Calculated properties

r²SCANh gives cubic double perovskite Ba<sub>2</sub>ZnWO<sub>6</sub> a calculated E<sub>g</sub> of 4.26 eV.

HSE06 predicts that Y2CoPtC (space group P4/mmm) has a lowest zone-centre optic mode frequency (negative when imaginary) of 12.40 cm^-1.

SevenNet-0 (machine-learned potential) predicts that In<sub>5</sub>Ga<sub>2</sub>P<sub>5</sub>As<sub>2</sub> (space group R3m) (at 3 gigapascals) has a lowest zone-centre optic mode frequency (negative when imaginary) of 24.97 cm^-1.

HSEsol predicts that TaRuAl (space group Imma) has a DOS within ~0.2 eV of E<sub>F</sub> of 0.556 states/eV per atom.

PBEsol predicts that K<sub>3</sub>TlBr<sub>4</sub> (space group Pm-3m) has a bulk modulus of 17 GPa.

HSEsol gives Al<sub>5</sub>PAs<sub>4</sub> (space group I-4m2) a calculated direct band gap of 2.168 eV.

PBEsol gives KPd2H (space group Fd-3m) a bulk modulus of 71 GPa.

r2SCAN gives Mg<sub>3</sub>CdTe<sub>4</sub> (space group P-43m) a highest zone-center phonon frequency of the computed cell of 269.1 cm^-1 and an energy relative to the composition-weighted average of CdTe and MgTe in their F-43m forms of 1.368 meV atom⁻¹.